DFT results

## the gas-phase dissociative electron attachment e⁻ + BH2(NMe2) → BH(NMe2) + H⁻
ωB97M-V//ωB97X-D3(BJ) results
remark: not checked against measurements
thermochemical threshold energy at 0 K: 3.82 eV

## a-In–Ga–Zn–O with cation ratio In:Ga:Zn = 4:2:3, O atom (bonded to 1 In, 1 Ga and 2 Zn; 3.84 Å from the defect) at interstitial H (charge -1; as a hydroxyl; nearest metals Zn at 2.4 Å, Ga at 2.5 Å, Zn at 3.0 Å, In at 3.2 Å and Ga at 3.3 Å)
LAK on r²SCAN geometries results
remark: such values missed their lab check; a learned potential made the glass; it may ionize in a larger cell; metals trap two of the electrons, and in HSE06 such forms are almost never as stable as charge +1; includes a lasting rearrangement of the glass
quadrupole coupling C_Q of ¹⁷O: 1.59 MHz

## As–Zr pair (neutral atoms, isolated), lowest electronic state found, relative to the separate atoms
scalar-relativistic r²SCAN results
remark: not checked against measurements
interaction energy (0.7 Å apart): 630.7 eV
interaction energy (0.8 Å apart): 382.8 eV
interaction energy (0.9 Å apart): 244.1 eV

## Rh-site Cl at the [1-10] symmetric tilt Σ3 (111) grain boundary in CsCl-type RhAl, 1 solute atom per 0.61 nm²
r²SCAN results
remark: not checked against measurements; a lower, rearranged form isn't counted; the fracture surfaces are metastable
Rice-Wang change in the work of separation per solute atom (negative if embrittling) (solute at its most stable site on either fracture surface): -4.18 eV
change in the work of separation per area (solute at its most stable site on either fracture surface): -1.09 J/m²
free-surface segregation energy from a substitutional site in bulk RhAl (negative if bound) (solute at its most stable site on either fracture surface): -6.37 eV

## hydrolysis of the W–O bond in the WO₃ cluster model WO₂(OH)-OWO₂OH by H2O in aqueous solution, 3 further explicit waters, in pure water, hydrolysis
r²SCAN-D4/SMD//B3LYP-D4 results
remark: this method missed its lab check; includes the metal's uptake of water; the metal may hold too few waters; forms with a further bridge, which can be much lower, were left out
Gibbs energy of the reactant complex relative to the separated reactants (25 °C): -43.0 kJ/mol
Gibbs energy of the transition state relative to the separated reactants (W-O breaks, 25 °C): -5.2 kJ/mol
Gibbs energy of the product complex relative to the separated reactants (25 °C): -15.2 kJ/mol

## InGaZnO₄:Sb (R3m, 11.1% substitution on the In site, [Sb] = 1.4×10²¹ cm⁻³), crystal with Ga and Zn in separate layers, periodic array of neutral dopants, at the undoped r2SCAN lattice
r²SCAN results
remark: not checked against measurements
mean linear lattice strain if the cell were freed: 0.258 %
lattice strain along c if the cell were freed: 0.041 %
lattice strain perpendicular to c if the cell were freed: 0.366 %
linear lattice strain per dopant density: 1.89 Å³
calculated change in the band gap from the dopants' lattice strain alone: -0.024 eV

## acid hydrolysis of the Si–N bond in the SiCN cluster model Si(NH₂)₃-NHSi(CH₃)₃ by aqueous H₃O⁺, 3 further explicit waters, etchant at 1 mol/L, associative path
ωB97M-V/C-PCM//B3LYP-D4 results
remark: this method missed its lab check; in ωB97M-V/SMD it lies below a neighboring minimum, so is no barrier from that side
Gibbs energy of the fourth transition state relative to the separated reactants (H transfer, 25 °C): -33.5 kJ/mol

## the aqueous equilibrium [Zn(H2O)6]²⁺ + C3H2O4²⁻ ⇌ [Zn(C3H2O4)(H2O)4] + 2 H2O, ligand, in any protonation state: malonate
ωB97M-V/SMD//B3LYP-D4 with 12 explicit outer waters plus a DLPNO-CCSD(T) correction found without them results
remark: the same calculation in ωB97M-V/SMD missed its lab check; the method's mean absolute error on like measurements is 2.3 log units
log10 of the binding constant at 25 °C: 7.2

## a-In–Ga–Zn–O with cation ratio In:Ga:Zn = 1:3:6, 10 O atoms (those within 4 Å of the defect) at an O vacancy (charge 0; the missing O was bonded to 2 Ga and 1 Zn; nearest metals Ga at 1.3 Å, Ga at 1.3 Å, Zn at 3.0 Å, Zn at 3.0 Å and Zn at 3.5 Å)
r²SCAN results
remark: not checked against measurements; a learned potential made the glass; includes a lasting rearrangement of the glass
mean initial-state O 1s binding-energy shift (relative to the same atoms without the defect): -0.21 eV

## InGaZnO₄ with an amorphous structure, In atom (bonded to 5 O and 1 H; to 6 O without the defect; 2.25 Å from the defect) at an O vacancy holding one H (charge -1; as H on metal; the missing O was bonded to 3 In and 1 Ga; nearest metals In at 2.1 Å, In at 2.3 Å, Ga at 2.4 Å, In at 2.6 Å and Ga at 3.7 Å)
LAK on r²SCAN geometries results
remark: such values missed their lab check, which had only other elements; a learned potential made the glass; metals trap two of the electrons, and in HSE06 such forms are almost never as stable as charge +1
quadrupole coupling C_Q of ¹¹⁵In: 311 MHz

## Si-terminated hexagonal MoSi₂(10-11) with one Mo atom 1.2 Å below the surface replaced by Ga, Ga relaxes off the site
rev-vdW-DF2 results
height of Ga above the clean surface's top atoms: -0.16 Å
displacement of Ga from the lattice site: 1.25 Å
distance from Ga to the nearest Si: 2.59 Å
distance from Ga to the nearest Mo: 2.90 Å
Bader charge of Ga: 0.22 e
largest displacement of a host atom: 0.32 Å

## bare Cu(100), ordered monolayer of the thiol C2H6S (R-SH → RS* + ½ H2, R = ethyl)
r²SCAN+rVV10 on rev-vdW-DF2 geometries results
remark: this kind of calculation missed its lab check; without the metal adatoms that real thiolates bind
packing density with the lowest energy per molecule (out of 3.94, 4.51 and 5.26): 3.94 molecules/nm²

## layered hexagonal (held flat) AlN with B on 6.25% of the cation sites, stress-free, one quasi-random Al45B3N48 cell
HSE06 on r²SCAN+rVV10 geometries results
remark: not checked against measurements
highest filled level relative to the wurtzite phase's (aligned at the anions): 1.32 eV
lowest empty level relative to the wurtzite phase's (aligned at the anions): 0.06 eV

## gas-phase electron-impact dissociative ionization GeFI + e⁻ → F⁺ + GeI + 2e⁻
PBE0-D3(BJ)//ωB97X-D3(BJ) results
remark: not checked against measurements
thermochemical threshold energy at 0 K: 22.57 eV

## an isolated pair of neutral Li and Ca atoms, lowest electronic state found, classical scattering by the repulsive part of the potential, by centre-of-mass energy
scalar-relativistic CCSD(T) results
remark: not checked against measurements
momentum-transfer cross section (at 100 eV): 1.74 Å²
momentum-transfer cross section (at 300 eV): 0.767 Å²
momentum-transfer cross section (at 1000 eV): 0.289 Å²
momentum-transfer cross section (at 3000 eV): 0.0962 Å²

## the reaction cyclo[BBB]* → BBB* on Mo(321)
RPBE//rev-vdW-DF2 results
remark: not checked against measurements
reaction energy (each species adsorbed separately): -0.27 eV

## a free-standing (111) film of 5 cation layers cut from polar orthorhombic (Pca21) HfO2, polar axis c, with 1 HF taken up on each face per 45 Å² cell
r²SCAN+rVV10 results
remark: not checked against measurements
energy of the crystal that it was cut from relative to the bulk monoclinic (P21/c) phase: 44.8 meV per cation

## Al adatom on Al-terminated L12 Al3Sc(110), ideal cut, lowest-energy termination
r²SCAN + transition-state theory with r²SCAN vibrations results
remark: this method missed its lab check on pure metals' adatoms
log10 of the defect's own diffusion coefficient in cm²/s at 300 °C (across [001]): -8.3
log10 of the surface mass-transport diffusivity δD in cm³/s at 100 °C (across [001], stoichiometric crystal): -22.6
log10 of the surface mass-transport diffusivity δD in cm³/s at 300 °C (across [001], stoichiometric crystal): -17.9
log10 of the surface mass-transport diffusivity δD in cm³/s at 400 °C (across [001], stoichiometric crystal): -16.6

## V–As pair (neutral atoms, isolated), lowest electronic state found, head-on collision, by centre-of-mass energy
scalar-relativistic MP2 results
remark: not checked against measurements
distance of closest approach (at 1000 eV): 0.537 Å
distance of closest approach (at 3000 eV): 0.3777 Å

## polar orthorhombic (Pca21) HfO2 with Y on 6.25% of the cation sites and Ta on 6.25% of the cation sites, stress-free, one quasi-random Hf28Y2Ta2O64 cell
r²SCAN+rVV10 results
remark: not checked against measurements
Hill bulk modulus: 223 GPa
Hill shear modulus: 117 GPa

## monoclinic zirconium(IV) oxide, Zr vacancy (V_Zr), net spin 1 μB at charge -1 and 0 μB at charge -2, in a metastable form at charge -1
DD-r²SCAN + one-dimensional multiphonon theory with HSE06 coupling results
remark: one charge is never the lowest (negative U); depends on where the coupling is taken; such values missed their lab check badly, and real capture can be far faster
direct multiphonon capture cross-section at 300 K (electron capture at charge -1): 1.5e-24 cm²

## hcp Ru (10-11)[1-210] symmetric tilt grain boundary containing O, one solute atom per 0.66 nm²
r²SCAN results
remark: only its sign was checked against measurements
Rice-Wang change in the work of separation per solute atom (negative if embrittling) (solute left where the cleavage finds it): -3.15 eV
change in the work of separation per area (solute left where the cleavage finds it): -0.77 J/m²

## Pt substituting for one Si atom in the topmost atomic layer of Si-terminated C54 TiSi₂(111), axes a < b < c
RPBE on rescaled rev-vdW-DF2 geometries results
remark: the same calculation in rev-vdW-DF2 missed its lab check on pure metals; the clean surface is partly reconstructed; metastable, as the impurity lies lower away from the site
substitution energy (Pt taken from solid Pt, Si returned to solid Si): 0.02 eV
segregation energy (from the like site 4.4 Å deep, negative if this site is favored): -0.19 eV

## tetragonal (P42/nmc) ZrO2 with Ba on 3.12% of the cation sites and compensating vacancies on 1.56% of the O sites, clamped to the polar phase's (001) plane at -1% biaxial strain, in its own lowest orientation, one quasi-random Zr31BaO63 cell
GGA-PBEsol results
remark: the same calculation in r2SCAN+rVV10 missed its lab check; linear only in small fields
mean static permittivity (at fixed strain): 50.8
static permittivity normal to the film (at fixed strain, with its fourfold axis in the film's plane): 65.6
lowest principal static permittivity (at fixed strain): 22.5
middle principal static permittivity (at fixed strain): 58.7
highest principal static permittivity (at fixed strain): 71.1

## bare TiN(100) surface, N atom (bonded to 2 C) of intact adsorbed 1,2,4-triazole, coverage 0.86 per nm²
r²SCAN on r²SCAN+rVV10 geometries results
Bader charge of N (ground state): -1.25 e

## clean Si(100)-p(2×2) surface with asymmetric dimers, surface Si atom (bonded to H and 3 Si; 0.3 Å below the adsorbate-free surface's top heavy atom) beside reacted CF3COOH (split into C2F3O2 (on Si) and H (on Si)), coverage 0.85 per nm²
HSE06 ΔSCF on r²SCAN+rVV10 geometries results
remark: other products may be lower
core-level Si 2p3/2 binding energy (from the vacuum level of the adsorbate-free surface, calibrated to one measured line): 104.38 eV
core-level Si 2p3/2 binding-energy shift (relative to the substrate's own line): 0.08 eV

## amorphous TiO₂ with 4.1×10¹⁴ OH/cm², H2 adsorbed on a full inhibitor layer of 3-hexyne (bound by hexyne + H* → C6H11*; 2.7 per nm²), 1.46 nm² cell
transition-state theory on r²SCAN+rVV10 results
remark: this method missed its lab check on layers' densities and losses; one patch of a glass that a learned potential made
log10 of the prefactor of molecular desorption in s⁻¹ (250 °C): 12.7
log10 of the rate constant of molecular desorption in s⁻¹ (250 °C): 13.0
log10 of the rate constant of molecular desorption in s⁻¹ (350 °C): 12.9
log10 of the rate constant of molecular desorption in s⁻¹ (450 °C): 12.9

## amorphous-phase SiO₂, reaction Si-O + CH3OH → Si-OCH3 + H-O of one molecule with one Si-O bond, at one 1.63 Å bond picked for a low transition state, with the attacked Si bonded to 4 O, and the leaving O to 2 Si at an angle of 125° to the bond
rev-vdW-DF2 on r²SCAN+rVV10 geometries results
remark: barely checked against measurements; a learned potential made the glass; probably about 0.2 eV too low, to judge by coupled cluster on molecules
transition-state energy (relative to the free gas and the empty glass): 0.30 eV
activation barrier (from the molecule's lowest state beside the bond): 0.47 eV

## gas-phase reaction Zr(iPr)Cl3 → ZrHCl3 + propene
ωB97M(2)//PBE0-D3(BJ) results
remark: not checked against measurements; the saddle lies below the separated products
activation enthalpy at 298 K (one step): 118.6 kJ/mol

## rutile-phase TiO₂ containing 1 Ba and 2 Ta in place of Ti atoms per 16 formula units, lowest arrangement found, stress-free, space group P1, the ideal rutile cell's axes a ≤ b, single domain at 0 K and fixed strain
r²SCAN+rVV10 with PBEsol's Born charges and ε∞ results
remark: this method missed its lab check; the rutile cell is partly reconstructed; the rutile cell can't hold a distortion that may lower it; the cell is polar, so this may be a frozen ferroelectric's response; undoped rutile TiO2 comes out much too soft
permittivity between fields of ±1 MV/cm (along c): 182
polarization induced by 1 MV/cm (along c, in the stiffer sense): 14.06 μC/cm²
energy density stored at 1 MV/cm (along c, in the stiffer sense): 6.74 J/cm³
polarization induced by 1 MV/cm (along c, in the softer sense): 18.02 μC/cm²
energy density stored at 1 MV/cm (along c, in the softer sense): 9.76 J/cm³

## magnesium monoxide, vacancy-mediated C diffusion on the O sublattice, path: the lowest for long-range travel, charge 0
r²SCAN results
remark: a change of spin could lower the barrier; not checked against measurements
migration barrier: 3.98 eV
migration volume (positive if pressure raises the barrier): 8.9 Å³

## dimerized (100) surface of Si₀.₅Ge₀.₅ with (2×1) periodicity and one hydrogen atom adsorbed on each dimer atom, C atom (bonded to H, C and N; one of 2 alike) of intact adsorbed 1,3-dimethylimidazol-2-ylidene, coverage 0.82 per nm²
r²SCAN ΔSCF on r²SCAN+rVV10 geometries results
remark: not checked against measurements; one random arrangement of the alloy; at best metastable, as a reacted form is lower; a bond of the surface opens
initial-state part of the C 1s shift (relative to C bonded to H, C and N in gaseous IMe): 2.37 eV